Crystal, Symmetry, System, experiment, Method, Result
LiTl2MoF6, Fm-3m, wavelength: 193, -, HSE, refractive index at 193 nm on HSE06's bands 2.25; birefringence at 193 nm on HSE06's bands 0.000
chromium(IV) oxide (CrO2), Pbcn, -, CrO2 (P42/mnm): saturation moment per atom 0.67 μB (approximate), r²SCAN+U, magnetic moment 0.67 μB per atom
NiBe3, I4/mmm, -, -, GGA-PBEsol, volume 8.3 Å³ per atom
Zn4Sn3O10, Pmn2_1, -, -, r²SCAN, calculated band gap 1.19 eV